Q: What does HSE06 give for the (010) surface of La5Ga2 (Ibam) (15.0 Å film)?
A: The work function is 2.55 eV.

Q: What does r²SCAN+SOC give for the (100) facet of tetragonal Ti$_2$Pt (I4/mmm) (film thickness 9.4 Å)?
A: The density of states within about 0.2 eV of the Fermi level is 0.814 states/eV per atom.

Q: What does HISS give for the (101) facet of alpha″-Fe$_8$N (film thickness 8.3 Å)?
A: The net magnetic moment is 2.58 μB per atom.

Task: estimate the PET-OMAD-S (machine-learned potential) result for triclinic LaAu$_3$As$_2$ (P$\bar{1}$).
Answer: shear modulus (Hill average) 22.07 GPa, Young's modulus (Hill average) 60.53 GPa, Poisson's ratio (Hill average) 0.371, longitudinal speed of sound in a polycrystal 3.044 km/s, transverse speed of sound in a polycrystal 1.378 km/s and elastic Debye temperature 167.8 K

Task: estimate the r²SCAN+D3(BJ) result for triclinic ordered Si$_{0.75}$Ge$_{0.25}$S$_2$ (P1).
Answer: density 2.465 g/cm³, mean distance to the nearest neighbour 2.137 Å, lattice constant a 5.874 Å, lattice constant b 6.179 Å, lattice constant c 7.886 Å and mean distance from Si to its 4 nearest neighbours 2.134 Å

Q: What does PBEsol give for monoclinic Ba$_3$Au$_4$In$_2$ (C2/m)?
A: The density of states within about 0.4 eV of the Fermi level is 0.629 states/eV per atom.

Q: What does PBEsol+DMFT give for a Mn substitutional on Cu in tetragonal AgCu$_2$PSe$_4$ (I$\bar{4}$2m) (1 of 8 replaced)?
A: The largest lasting moment of a d shell in the paramagnet is 4.736 μB and the largest instantaneous moment of a d shell is 4.766 μB.

Task: estimate the r²SCAN+rVV10 result for monoclinic CaAl$_2$SiO$_6$ (Cc).
Answer: calculated widest gap near the Fermi level 5.615 eV and calculated gap between filled and empty levels 5.615 eV

Task: estimate the WC result for the (11$\bar{2}$0) facet of trigonal Ga$_3$BN$_3$P (P3m1) (film thickness 4.8 Å) (remark: doubtful: it includes the strain energy of another functional's geometry).
Answer: surface energy 1.67 J/m²

Task: estimate the AM05 result for trigonal CsRbMgFeH$_6$ (P3m1).
Answer: elastic Debye temperature 268.5 K

Task: estimate the PET-MAD-S 1.6 (machine-learned potential) result for trigonal Ga$_5$AlN$_3$As$_3$ (P31m).
Answer: shear modulus (Hill average) 52.43 GPa, Young's modulus (Hill average) 134.4 GPa, elastic constant C11 165.3 GPa, elastic constant C12 65.91 GPa, elastic constant C13 61.14 GPa and elastic constant C33 224.6 GPa

Q: What does r2SCAN give for the (100) facet of monoclinic PtPd$_5$ (C2/m) (film thickness 4.5 Å)?
A: The work function is 5.32 eV.